Formula & Case & Theory & Remark & ΔE vs. the mean of the q+1 and q−1 charge states (state q never stable if ΔE > 0) [eV] \\
\hline
InGaZnO$_4$ (amorphous, low density, 5.24 g/cm³) & O vacancy holding one H (charge 0; as H on metal; the missing O was bonded to 1 Ga and 2 Zn; nearest metals Ga at 1.7 Å, Zn at 1.8 Å, Zn at 1.8 Å, In at 3.1 Å and Zn at 3.5 Å) & hybrid DFT (HSE06) & not checked against measurements; a learned potential made the glass; it may ionize in a larger cell & 1.16 \\